Crystal & Case & Theory & Minimum K–In interatomic distance in charge state +1 [Å] \\
\hline
indium monophosphide (InP) & K interstitial defect & hybrid DFT (HSE06) & 2.83 \\